1. intermetallic Ti<sub>2</sub>Co [I4/mmm], +2.4% [110] uniaxial strain: GGA-PBEsol lattice constant a 2.978 Å, c lattice constant 9.382 Å, ρ 6.176 g/cm3, mean distance to the closest neighbouring atom 2.536 Å, shortest bond length from Ti to its first coordination sphere 2.536 Å, maximum distance from Ti to its first-shell neighbors 3.230 Å
2. yttrium gallium aluminum silicide Y<sub>2</sub>GaAl<sub>4</sub>Si [Amm2], +0.75% biaxial strain parallel to (001): r²SCAN DOS within ~0.2 eV of E<sub>F</sub> 0.227 states/eV per atom, strain energy per atom 0.567 meV atom⁻¹, mean in-plane stress σ<sub>∥</sub> (positive = tensile) 0.726 GPa
3. MnFe5CoGe [P2/m], +3% biaxial strain in the (100) plane: r²SCAN lattice constant a 6.997 Å, b lattice parameter 4.168 Å, c lattice constant 7.301 Å, ρ 7.755 g/cm3, mean distance to the closest neighbouring atom 2.434 Å, shortest bond length from Mn to its first coordination sphere 2.430 Å
4. sodium indium fluoride Na<sub>5</sub>InF<sub>8</sub> [C2/m]: LDA (remark: doubtful: it includes the strain energy of another functional's geometry) formation energy per atom -2.93 eV/atom
5. Ti<sub>2</sub>FeAuCo<sub>2</sub>Al<sub>2</sub> [P-4m2], (001) biaxial strain, ε<sub>∥</sub> = +1.5%, ε<sub>⊥</sub> = 0: GGA-PBEsol mean distance to the closest neighbouring atom 2.548 Å, shortest bond length from Al to its first coordination sphere 2.544 Å, maximum distance from Al to its first-shell neighbors 2.971 Å
6. cobalt [Fm-3m], -1% [001] uniaxial strain: GGA-PBEsol net magnetic moment μ 1.64 μB/atom [lab value: unstrained Co (fcc, Fm-3m): saturation moment per atom 1.7 μB (bulk phase value)]
7. intermetallic NbTaAl [P6<sub>3</sub>/mmc]: GGA-PBEsol DOS within ~0.2 eV of E<sub>F</sub> 0.690 states/eV per atom, modulus of rigidity (Hill average) 66.65 GPa, modulus of elasticity (Hill average) 177.7 GPa, elastic stiffness coefficient c<sub>11</sub> 277.6 GPa, elastic stiffness coefficient c<sub>12</sub> 164.1 GPa, elastic stiffness coefficient c<sub>13</sub> 82.56 GPa
8. In2GaAl2N5 [I-4m2]: PET-OMAD-S (machine-learned potential) lowest zone-centre optic mode frequency (negative when imaginary) 83.85 cm⁻¹
9. tungsten cobalt silicide WCo<sub>3</sub>Si<sub>5</sub> [I-4m2]: r²SCAN DOS within ~0.2 eV of E<sub>F</sub> 0.262 states/eV per atom
10. TaRu [P4/mmm], +1.5% uniaxial strain along [001]: HSE calculated band gap E<sub>g</sub> 0.00 eV
11. sulfur [P3<sub>2</sub>21], +3% biaxial strain parallel to (11-20): rev-vdW-DF2 (remark: doubtful: it relaxed to a cell whose proportions differ from the given one's by over 8%) electron band mass 0.53 m₀
12. Ga<sub>6</sub>AlBN<sub>4</sub>As<sub>4</sub> [P1], +1.5% biaxial strain parallel to (001): r²SCAN lattice constant a 6.815 Å, b lattice parameter 6.878 Å, c lattice constant 7.019 Å, ρ 5.307 g/cm3, mean distance to the closest neighbouring atom 1.988 Å, shortest bond length from Al to its first coordination sphere 1.864 Å